PBE run on HfZrSi2SeS [P4mm] (remark: doubtful) finished: energy of mixing from HfZrSi2S2 and HfZrSi2Se2 in the P4mm structure = 8.474 meV/atom